First-principles data

crystal; symmetry; case; theory; remark; result; measured
SrCu2AsSb; P4/nmm; (100) surface, 8.8 Å film; SevenNet-0 (machine-learned potential); -; surface energy 0.45 J/m2; -
Pd4Bi3; I4/mmm; neutral palladium monovacancy (V_Pd) (14-fold site), 35-atom cell, Pd-rich; r²SCAN; -; defect formation energy 0.32 eV; -
Sc2RhGeSi; C2/m; neutral Sc vacancy (6-fold site), 30-atom cell; r2SCAN+SOC; -; density of states within about 0.4 eV of the Fermi level 0.485 states/eV per atom; -
Zn2SiO4-V; -; selenium dopant on an oxygen site (Se_O) (site 1 of 4), 1 in 16; r2SCAN50; -; "calculated widest gap near the Fermi level 5.786 eV; calculated gap between filled and empty levels 5.786 eV"; undoped Zn2SiO4 (willemite, R-3): band gap 5.4 eV
FeCo5Zn2; I4/mmm; -; LDA; -; "density of states within about 0.2 eV of the Fermi level 0.858 states/eV per atom; spin polarisation near the Fermi level -56.35 %; largest spin moment on one atom 2.746 μB"; -
Pt3AgGa2; P4/mmm; (110) facet, 6.1 Å film; PET-MAD-S 1.6 (machine-learned potential); -; surface energy 1.26 J/m2; -
BaGa3; P63/mmc; (10-11) facet, 10.9 Å film; GGA-PBEsol; -; calculated band gap 0.00 eV; -
La2SbSe; R-3m; (11-20) facet, 8.9 Å film; r²SCAN; -; surface energy 0.97 J/m2; -
ordered In0.75Ga0.25Se0.25S0.75; Pm; tin dopant on an indium site (Sn_In) (next to 1 In and 3 S), 1 in 12; optB88-vdW; doubtful: it includes the strain energy of another functional's geometry; substitution energy 0.80 eV; -
MoCo; Pmma; -; GGA-PBEsol; -; density of states within about 0.4 eV of the Fermi level 0.984 states/eV per atom; -
SrPdCuGe2; I-4m2; (100) facet, 6.5 Å film; r²SCAN; -; work function 3.71 eV; -
NbNiSn; F-43m; (110) facet, 8.4 Å film; LDA; -; surface energy 1.82 J/m2; -